Computed values

compound, space group, case, theory, result
NiReS4, P2/m, -, DFT-PBE, density of electronic states g(E) within roughly 0.2 eV on either side of the Fermi level 0.514 states/eV per atom
Ba2Sr2V2O9, P6_3/m, -, PBE+U, "calculated band gap on the k-point mesh, which may exceed the true gap (0 if below 0.1 eV) 2.46 eV"
TiMoSSe3, P3m1, same cell size and shape as WMoSSe3, PBE+D3(BJ), density of electronic states g(E) within roughly 0.2 eV on either side of the Fermi level 0.249 states/eV per atom
Na2TaNbO6, R3, +1% strain applied along the [0001] axis, DFT-PBE, lattice parameter a 5.532 Å; unit cell dimension c 13.96 Å; density 5.598 g cm⁻³; average nearest-neighbor distance 2.023 Å; shortest bond length from O to its first coordination sphere 1.913 Å; longest center-to-vertex distance in the O coordination polyhedron 2.104 Å